When Ga5SrZn2 (Immm, #71) is calculated with DFT-r2SCAN, the states at the Fermi level per eV per atom of its element (Sr 4d) is 0.18, the states at the Fermi level per eV per atom of its element (Zn 3d) is 0.008, the states at the Fermi level per eV per atom of its element (Ga 4s) is 0.073 and the states at the Fermi level per eV per atom of its element (Ga 4p) is 0.20. We ran DFT-r2SCAN on BaNbNpO6 (P-31c, #163) and found that its electron mass (in the ab plane) is 3.6 m_e. We ran r²SCAN+rVV10 shifted to the HSE06 gap on CeInSe2 (R-3m, #166) and found that its refractive index at 589 nm (across c) is 3.03 and its refractive index at 589 nm (along c) is 3.11. When Ba3Nb2O9Zr (P-3m1, #164) is calculated with DFT-HSE06, the sizes of the largest moments within atomic spheres (Nb) is 0.36 μB.